Calculated properties

(110)-oriented PtRh5 surface (P4/mmm), 3.8-Å-thick slab; MS0; DOS within ~0.2 eV of E_F 2.026 states/eV per atom